At the DFT (LDA) level, Pd2AgZn (space group P4/mmm, #123) shows an electronic density of states near the Fermi level (within about 0.4 eV) of 0.258 states/eV per atom.
According to MGGAC, CoAgPtNiAl4 (space group Pmm2, #25) (m/n superlattice, m = 2, n = 2) has an electronic density of states near the Fermi level (within about 0.4 eV) of 0.370 states/eV per atom.
According to DFT-PBEsol, PdAuNiSn2 (space group P3m1) has an electronic density of states near the Fermi level (within about 0.4 eV) of 0.389 states/eV per atom.
According to DFT (LDA), TaTiMn4B2 (space group Amm2, #38) (m/n superlattice, m = 1, n = 1) has an electronic density of states near the Fermi level (within about 0.4 eV) of 0.879 states/eV per atom and a maximum local spin moment of 0.000 μB.
At the DFT-PBEsol level, YErPd2As2P2 (space group P4mm) (1 + 1 superlattice) (remark: doubtful) shows an electronic density of states near the Fermi level (within about 0.4 eV) of 1.163 states/eV per atom and a spin polarisation in the vicinity of the Fermi level of -43.75 %.
At the LDA (VWN) level, Ir3Sn (space group Pm-3m, #221) shows an electronic density of states near the Fermi level (within about 0.4 eV) of 1.035 states/eV per atom.
According to DFT-PBEsol, Ti2Pb (space group Cmcm, #63) has an electronic density of states near the Fermi level (within about 0.4 eV) of 1.117 states/eV per atom.
At the DFT-HSE06 level, Ag2SnAsP (space group P2/c, #13) (m/n superlattice, m = 2, n = 2) shows an electronic density of states near the Fermi level (within about 0.4 eV) of 0.289 states/eV per atom.
At the DFT-r2SCAN level, CaAu3Ga (space group I4mm) shows an electronic density of states near the Fermi level (within about 0.4 eV) of 0.369 states/eV per atom.
According to DFT-PBEsol, Cr2CN (space group C2/m) (2 + 2 superlattice) has an electronic density of states near the Fermi level (within about 0.4 eV) of 0.515 states/eV per atom.
According to mBEEF, Sc2Co3Ir3B4 (space group P6/mmm, #191) (m/n superlattice, m = 1, n = 1) has an electronic density of states near the Fermi level (within about 0.4 eV) of 0.366 states/eV per atom, a spin polarisation in the vicinity of the Fermi level of 28.41 % and a maximum local spin moment of 0.659 μB.
At the HSE03 level, Hf2CSe (space group R3m, #160) shows an electronic density of states near the Fermi level (within about 0.4 eV) of 0.127 states/eV per atom.
At the DFT-HSE06 level, Ba2MgCu3Sb2P2 (space group Pmm2, #25) (m/n superlattice, m = 1, n = 1) shows an electronic density of states near the Fermi level (within about 0.4 eV) of 0.113 states/eV per atom.
According to DFT-r2SCAN, InAu3Sb (space group Pmmn) has an electronic density of states near the Fermi level (within about 0.4 eV) of 0.373 states/eV per atom.
According to DFT-r2SCAN, LaZrScSi (space group Amm2) (1 + 1 superlattice) has an electronic density of states near the Fermi level (within about 0.4 eV) of 1.129 states/eV per atom.
According to rSCAN, Pt2Ag5Au5 (space group Pmmm, #47) (m/n superlattice, m = 1, n = 1) has an electronic density of states near the Fermi level (within about 0.4 eV) of 0.342 states/eV per atom.
At the DFT-PBEsol level, LaYRh2In4 (space group C2/m, #12) (m/n superlattice, m = 2, n = 2) shows an electronic density of states near the Fermi level (within about 0.4 eV) of 0.515 states/eV per atom.
According to DFT-PBEsol, Nd2MnReGe2 (space group P-4m2, #115) (m/n superlattice, m = 1, n = 1) (remark: doubtful) has an electronic density of states near the Fermi level (within about 0.4 eV) of 2.550 states/eV per atom.
At the WC level, Pd2AgAl (space group P4/mmm) shows an electronic density of states near the Fermi level (within about 0.4 eV) of 0.294 states/eV per atom.
At the LAK level, BaSrMg6Ag4 (space group Pmmm, #47) (m/n superlattice, m = 1, n = 1) shows an electronic density of states near the Fermi level (within about 0.4 eV) of 0.524 states/eV per atom.
At the SCAN+rVV10 level, Ba4Pt2CuAu (space group R3m) (1 + 1 superlattice) shows an electronic density of states near the Fermi level (within about 0.4 eV) of 0.672 states/eV per atom.
According to HISS, Cs2NiRhS4 (space group P2/m, #10) (m/n superlattice, m = 3, n = 3) has an electronic density of states near the Fermi level (within about 0.4 eV) of 0.177 states/eV per atom, a spin polarisation in the vicinity of the Fermi level of 96.81 % and a maximum local spin moment of 1.457 μB.
At the DFT-HSE06 level, β-Ti3Au (space group Pm-3n) shows an electronic density of states near the Fermi level (within about 0.4 eV) of 0.627 states/eV per atom.
At the TASK level, Cu2Ni2InSb (space group Imm2, #44) (m/n superlattice, m = 1, n = 1) shows an electronic density of states near the Fermi level (within about 0.4 eV) of 0.549 states/eV per atom.
According to DFT-PBEsol, Pt2Ni (space group I4/mmm, #139) has an electronic density of states near the Fermi level (within about 0.4 eV) of 1.462 states/eV per atom, a spin polarisation in the vicinity of the Fermi level of -28.30 %, a maximum local spin moment of 0.758 μB and an orbital magnetic moment μ_L of the most magnetic species of 0.021 μB.
According to r²SCAN-L, nickel carbide (space group P6_322, #182) has an electronic density of states near the Fermi level (within about 0.4 eV) of 0.681 states/eV per atom.
According to DFT-r2SCAN, Sc3BiSbTe (space group P2/m) (1 + 1 superlattice) has an electronic density of states near the Fermi level (within about 0.4 eV) of 0.448 states/eV per atom.
At the DFT-r2SCAN level, Nb3Si (space group Pmmn, #59) shows an electronic density of states near the Fermi level (within about 0.4 eV) of 0.701 states/eV per atom.
At the DFT-PBEsol level, CoPdNi6Ge4 (space group P4mm, #99) (m/n superlattice, m = 1, n = 1) shows an electronic density of states near the Fermi level (within about 0.4 eV) of 0.475 states/eV per atom.
According to PBEsol+SOC, FeNiZn4CdAg (space group Pmmm, #47) (m/n superlattice, m = 1, n = 1) has an electronic density of states near the Fermi level (within about 0.4 eV) of 0.523 states/eV per atom, a maximum local spin moment of 2.341 μB and a maximum magnitude of the site-projected orbital moment of 0.070 μB.
At the MGGAC level, MoNi3 (space group P6_3/mmc, #194) shows an electronic density of states near the Fermi level (within about 0.4 eV) of 1.026 states/eV per atom.
At the SCAN level, Sr2Zn2In4SnPb (space group P4mm, #99) (m/n superlattice, m = 1, n = 1) (remark: doubtful: the k-mesh, or the interpolation on it, may be too coarse) shows an electronic density of states near the Fermi level (within about 0.4 eV) of 0.273 states/eV per atom.